Crystal	Symmetry	Case	expt.	Functional	Remark	Enthalpy of formation [eV per atom]
AlIn5Sb6	No. 8	-	-	DFT (PBEsol)	doubtful: it includes the strain energy of another functional's geometry	-0.1
Ti2Li3SbO6	No. 12	-	-	DFT (PBE)	-	-2.1
SbBP2	P3m1	-	-	DFT-LDA	-	0.1
Cr7Y3B2	No. 194	-	-	DFT (PBE)	-	0.1
GaAlO3	R-3c	-	-	MACE-MPA-0+D3(BJ) (machine-learned potential)	-	-2.6
Rb2BiNbO6	Fm-3m	-	-	DFT (PBEsol)	-	-1.9
TiWN2	P4/mmm	-	-	MACE-MPA-0 (machine-learned potential)	-	-0.9
WN	No. 139	-	WN (δ, WC-type, P-6m2): formation enthalpy -24.5 kJ/mol (298 K)	PET-OMAD-S (machine-learned potential)	-	-0.3
Y2PTe2S	No. 164	-	-	SevenNet-0 (machine-learned potential)	doubtful: it relaxed to a cell whose proportions differ from the given one's by over 8%	-1.1
Zr2As2ClBr	-	sheet	-	DFT (PBE)	doubtful: it includes the strain energy of another functional's geometry	-1.0
ordered HgS0.5Te0.5	No. 8	-	-	SevenNet-0 (machine-learned potential)	-	-0.1
Hg3SeTe2	Imm2	-	-	DFT (r2SCAN)	doubtful: it includes the strain energy of another functional's geometry	-0.2
RhAuGe2	Pmn21	-	-	PET-OMAD-S (machine-learned potential)	-	-0.3
Mo2Co21C6	Fm-3m	-	-	DFT (PBE)	-	0.1
In3GaSe3S	P3m1	-	-	MACE-MPA-0+D3(BJ) (machine-learned potential)	-	-0.5
Ga3NPAs	No. 156	-	-	DFT (PBE)	-	-0.2
NiCdPCl	No. 119	-	-	DFT (PBE)	-	0.0
PbMnPtO4	Pbam	-	-	PBE+U	-	-1.4
NiFeTe2	No. 164	-	-	SevenNet-0 (machine-learned potential)	-	-0.1
InTaS2	No. 194	-	-	DFT (PBE)	-	-0.9
Sn2YCsO6	No. 121	-	-	DFT (PBEsol)	-	-2.0
Ag2Sb2S3Te3	No. 8	-	-	DFT (PBEsol)	doubtful: it includes the strain energy of another functional's geometry	0.0
Zr2SrBaO6	No. 225	-	-	DFT (PBE)	-	-3.3
MnFe5Sn2Ge2	Cm	-	-	revTPSS	doubtful: it includes the strain energy of another functional's geometry	-0.1